formula; space group; method; theoretical energy band gap [eV]
CuCo2W; #139; HISS; 0.0